According to r²SCAN+rVV10, a slab model of the antipolar orthorhombic Pbca HfO2 (001) surface (free-standing, 6 cation layers) (indexed on a 10.0 × 5.2 × 5.0 Å cell, with 2 × (O replaced by 2 F) on each face per 52 Å² cell) (remark: not checked against measurements; the bare film is only metastable) has an energy change from the bare film (per O replaced by 2 F, taking up HF and giving off H2O, negative if favorable) of -2.748 eV and a change in ionisation energy from the bare film (from the bulk band edge, mean of both faces) of 1.27 eV.
According to r²SCAN on r²SCAN+rVV10 geometries, an unsupported 8-cation-layer (101) slab cleaved from ferroelectric o-ZrO2 (Pca21) (polar axis c, with 2 × (F⁻ added on the positive face and O replaced by F on the negative face) per 37 Å² cell) (remark: not checked against measurements; includes the effect of the field from its faces' net charge; the bare film is only metastable) has an energy change from the bare film (per pair of charges put on the faces, taking up HF and giving off H2O, negative if favorable) of -3.122 eV.
At the LDA on r²SCAN+rVV10 geometries level, an unsupported 5-cation-layer Hf0.5Zr0.5O2 (111) slab cleaved from the centrosymmetric orthorhombic Pbcn phase (indexed on a 4.9 × 5.7 × 5.2 Å cell, Hf and Zr in alternate planes, with 1 HF taken up on each face per 48 Å² cell) (remark: not checked against measurements; the bare film is only metastable; it may have no barrier to the lower form; only metastable) shows an energy change from the bare film (per HF taken up, negative if favorable) of -2.663 eV.